Computed values

Calculations on arsenic at the silicon position (AsSi) (next to 4 Ir and 1 Si) in lanthanum iridium rhodium silicide (La2Ir3RhSi4) in C222, No. 21 (sublattice concentration 1/12) with PET-MAD-S 1.6 (machine-learned potential) yield a substitution energy E_sub of 0.7 eV. Calculations on a two-dimensional (2D) nanosheet of BiSb3Se4Te2 in Cm, No. 8 (1-layer slab) with r²SCAN+D3(BJ) yield a formation energy of -0.2 eV per atom. Calculations on a two-dimensional (2D) nanosheet of hafnium titanium vanadium selenide (Hf2Ti2VSe10) in C2/m, No. 12 (1-layer slab) with r²SCAN+D3(BJ) yield an electron work function of 5.8 eV. With HSE06, we obtain for 2H-tantalum(IV) selenide in P6_3/mmc, No. 194 a density of states N(E) averaged over approximately EF ± 0.4 eV of 0.563 states/eV per atom.